Calculated properties

At the PBEsol + Landauer transport level, Si at the Σ5 (310)[001] symmetric tilt boundary in body-centred cubic Mo (substitutional (Mo replaced), solute loading 3.19 atoms per nm²) (remark: the same calculation in r2SCAN missed its lab check on pure metals' clean boundaries; the solute changed the boundary's structure) shows a change in specific resistance relative to the clean grain boundary of 0.303 fΩ m², an areal resistance of 0.939 fΩ m², a mean reflection coefficient for electrons of 54.3 % and a Landauer–Büttiker conductance per unit area of 0.5784 ×10¹⁵ S/m².
According to transition-state theory on rev-vdW-DF2//r2SCAN+rVV10 (no better than guessing on published processes), the initial uptake of tricarbonyl(cycloheptatriene)molybdenum after the inhibitor (dimethylamino)trimethylsilane (100 Pa; a layer with a one-molecule gap in each cell wherever it stays) on bare Mo(110) versus amorphous SiO2 with 4.1 OH per nm² (precursor at 10 Pa) (remark: this method missed its lab check on sticking probabilities; first steps on ideal surfaces, not a film's selectivity; one patch of a glass that a learned potential made; the limits are for a further step that takes 1 s or no time; the slab has a lower form; this approach missed its lab check on selectivity; uptake on Mo(110) may be too high; uptake on SiO2 is rough) has a minimum log10 ratio of the uptake rate on Mo(110) to that on SiO2 at 150 °C of 14.4, a minimum log10 ratio of the uptake rate on Mo(110) to that on SiO2 at 250 °C of 12.7, an upper bound for the uptake rate on Mo(110) relative to that on SiO2, as log10, at 150 °C of 19.9 and an upper bound for the uptake rate on Mo(110) relative to that on SiO2, as log10, at 250 °C of 19.5.
At the optB88-vdW//r2SCAN+rVV10 level, the reaction Ta(NMe2)5 → Ta(NMe2)4* + NMe2* (Ta(NMe2)5 = pentakis(dimethylamido)tantalum) at a full inhibitor layer of acetic acid (bound by AcOH → C2H3O2* + ½ H2; 7.4 per nm²), less one molecule per cell, on bare W(110) (1.48 nm² cell) (remark: not checked against measurements; from a constrained structure, not a true saddle; the inhibitors move aside, over an unknown barrier) shows an apparent barrier (transition state vs. separated reactants) of 5.97 eV, an activation barrier from the adsorbed state of 6.76 eV and an increase in TS energy caused by the inhibitor, relative to the uninhibited surface, each at its best site of 7.91 eV.
According to rev-vdW-DF2, the reaction MoF5* + SiH3* → MoF4* + SiH3F* on the Si-terminated Mo3Si(110) surface (remark: this method puts whole depositions too far uphill; a bond is so stretched that an adsorbate may be little more than its pieces) has an energy change of the surface reaction, each species adsorbed on its own of -1.02 eV.